Calculated properties

- Al3 In1 P4 in P-43m, no. 215, Sn substitutional on P (Sn_P), alloy with an ordered atomic arrangement: DD-RSH-CAM nearest-neighbor Sn-Al distance (charge state +2) 2.64 Å, displacement of Sn from the lattice site in charge state +2 0.35 Å, nearest-neighbor Sn-Al distance (charge state +1) 2.61 Å, displacement of Sn from the lattice site in charge state +1 0.24 Å, nearest-neighbor Sn-Al distance (charge state 0) 2.58 Å, displacement of Sn from the lattice site in charge state 0 0.10 Å